Computed values

crystal & space group & case & functional & result \\
\hline
NpPN & Cmcm & 237Np Mössbauer spectrum & r2SCAN & isomer shift against NpAl2 (Np) -9 mm/s \\
BaMgBiSb & I4/mmm & - & r2SCAN+rVV10 & formation energy -0.83 eV/atom \\
Pt$_{5}$Ga$_{3}$ & Pbam & - & r2SCAN & absorption of a small sphere in water (400 to 700 nm) 15 μm²/μm³; absorption of a small sphere in water (700 to 1350 nm) 3.2 μm²/μm³ \\
Ni$_{4}$Fe$_{4}$PdS$_{8}$ & F-43m & - & r2SCAN & volume 16.1 Å³/atom \\
zirconium(IV) telluride (ZrTe$_{2}$) & C2/m & - & r2SCAN+rVV10 & sunlight absorbed by an opaque piece 53 %; daylight through a 10 nm film 35 %; width of hyperbolic range 0.00 eV; mean interband ε2 from 800 to 2500 nm 18 \\
Sr$_{2}$YCo$_{2}$GaO$_{7}$ & Ima2 & - & r2SCAN+U & formation energy -2.52 eV/atom \\
RbNa$_{6}$Hg$_{4}$ & P-6m2 & - & r2SCAN & plasma frequency 2.40 eV; rms Fermi velocity 3.96 ×10⁵ m/s; resistivity times mean free path 37.1 ×10⁻¹⁶ Ω m²; lowest plasma frequency 2.14 eV; highest plasma frequency 2.85 eV; resistivity times mean free path along best axis 30.4 ×10⁻¹⁶ Ω m² \\
CsLiNpBr$_{5}$ & C2/c & - & r2SCAN+U & sizes of spin moments (with spin-orbit coupling, Np) 3.65 μB \\
tetragonal spinel cupric chromite & - & - & r2SCAN+U & mean Bader charge (Cu) 1.16 e; mean Bader charge (Cr) 1.86 e; mean Bader charge (O) -1.22 e \\
ScMo & P4/nmm & - & r2SCAN & plasma frequency 3.89 eV; rms Fermi velocity 4.13 ×10⁵ m/s; resistivity times mean free path 14.1 ×10⁻¹⁶ Ω m²; lowest plasma frequency 2.64 eV; highest plasma frequency 4.39 eV; resistivity times mean free path along best axis 11.5 ×10⁻¹⁶ Ω m² \\
Na$_{3}$MnSb$_{2}$Se$_{6}$ & C2/m & - & r2SCAN & formation energy -0.81 eV/atom \\
Zr$_{10}$NiSnSb$_{4}$ & I422 & - & r2SCAN & nearest neighbours (Ni–Sn) 2.77 Å; nearest neighbours (Zr–Zr) 2.77 Å; nearest neighbours (Zr–Ni) 2.88 Å; nearest neighbours (Zr–Sb) 2.92 Å \\
NbFeCoIn & F-43m & - & r2SCAN & unscreened plasma energy of free electrons 3.38 eV; lowest plasmon 14.71 eV; sunlight absorbed by an opaque piece 45 %; daylight through a 10 nm film 20 %; mean interband ε2 from 800 to 2500 nm 25 \\
Hf$_{2}$NiCu$_{3}$Al$_{2}$ & P3m1 & - & r2SCAN & calculated band gap with spin-orbit coupling 0.00 eV \\
GaSnF$_{4}$ & C2/m & - & r2SCAN & distance to the next valence band 0.20 eV \\
Cs$_{2}$PaOI$_{5}$ & I4mm & - & r2SCAN shifted to the HSE06 gap + SOC & refractive index at 589 nm (across c) 1.98; refractive index at 589 nm (along c) 1.96 \\